Simulation summary

r2SCAN gives the (101) surface of CuAlSeS (space group I212121) a surface formation energy of 0.51 J m-2.

r2SCAN gives the monoclinic Ca2HfO4(110) surface (space group C2/m) (remark: perhaps lowered by a distortion) a surface formation energy of 0.81 J m-2.

r2SCAN+rVV10 gives the cubic calcium fluoride(110) surface a surface formation energy of 0.78 J m-2. In experiments on CaF2 (Fm-3m), the surface energy is 0.45 J/m² (298 K).

r2SCAN predicts that the tetragonal AgAlCd2S4(101) surface (space group I-42m) has a surface formation energy of 0.50 J m-2.

r2SCAN gives the (100) surface of Cu2CdSiTe2Se2 (space group C2) a surface formation energy of 0.28 J m-2.

r2SCAN predicts that the tetragonal CoGa8Lu2(101) surface (space group P4/mmm) (no spin) has a surface formation energy of 1.26 J m-2.

r2SCAN predicts that the rhombohedral AuS2Sc(01-12) surface (space group R-3m) has a surface formation energy of 0.44 J m-2.

r2SCAN gives the orthorhombic P3Pd3Zr2(410) surface (space group Pnma) a surface formation energy of 1.23 J m-2.

r2SCAN predicts that the cubic NiSbZn(111) surface (space group F-43m) (no spin) has a surface formation energy of 0.97 J m-2.

r2SCAN gives the orthorhombic CoTiZr(210) surface (space group Pnma) (no spin) a surface formation energy of 2.10 J m-2.

r2SCAN gives the cubic AlFeNb6(211) surface (space group Pm-3) a surface formation energy of 2.36 J m-2.

r2SCAN gives the tetragonal Al4Ca(103) surface (space group I4/mmm) a surface formation energy of 0.82 J m-2.

r2SCAN predicts that the rhombohedral AgAl2Pr(01-12) surface (space group R-3m) has a surface formation energy of 1.14 J m-2.

r2SCAN+rVV10 gives the (0001) surface of HfSe2 (space group P-3m1) a surface formation energy of 0.16 J m-2.

r2SCAN predicts that the (113) surface of Ta2Pd (space group Fmmm) has a surface formation energy of 2.39 J m-2.

r2SCAN gives the tetragonal O2PbZr2(001) surface (space group I4/mmm) a surface formation energy of 1.18 J m-2.

r2SCAN+rVV10 gives the monoclinic Li2S4SnZn(011) surface (space group Pc) a surface formation energy of 0.48 J m-2.

r2SCAN gives the rhombohedral C2Nb2V(0001) surface (space group R-3m) a surface formation energy of 2.43 J m-2.

r2SCAN gives the tetragonal Ba4LaO5(130) surface (space group I4) a surface formation energy of 0.42 J m-2.

r2SCAN gives the (151) surface of La2Pt4Cu3 (space group Cmce) a surface formation energy of 1.27 J m-2.

PBEsol gives the rhombohedral Al3NiZr2(10-14) surface (space group R-3m) (no spin) a surface formation energy of 2.09 J m-2.

r2SCAN predicts that the (201) surface of HfZr4O (space group C2/c) has a surface formation energy of 1.95 J m-2.

r2SCAN+rVV10 predicts that the (100) surface of In4SbAs3 (space group P-43m) has a surface formation energy of 0.78 J m-2.

r2SCAN predicts that the orthorhombic Sc2Si3(151) surface (space group Fdd2) has a surface formation energy of 1.19 J m-2.

r2SCAN+rVV10 predicts that the (10-17) surface of ilmenite-type ZnTiO3 (space group R-3) has a surface formation energy of 1.07 J m-2.

r2SCAN+rVV10 predicts that a (100)-oriented surface of irarsite (AsIrS) (space group P213) has a surface formation energy of 1.77 J m-2.

r2SCAN predicts that the tetragonal O6Sc2U(100) surface (space group P42/mnm) has a surface formation energy of 1.19 J m-2.

r2SCAN gives the (103) surface of NdBiO2Cl2 (space group P4mm) a surface formation energy of 0.63 J m-2.

r2SCAN+rVV10 gives the Na2Ti3O7-type lithium trititanate(001) surface a surface formation energy of 0.84 J m-2.

r2SCAN predicts that a (100)-oriented surface of orthorhombic BaTa2O6 (barium metatantalate) (space group Pbam) has a surface formation energy of 0.88 J m-2.

r2SCAN predicts that the rhombohedral C2Ta2Zr(01-18) surface (space group R-3m) has a surface formation energy of 2.60 J m-2.

r2SCAN predicts that the InNaO6Si2 clinopyroxene(22-1) surface has a surface formation energy of 1.14 J m-2.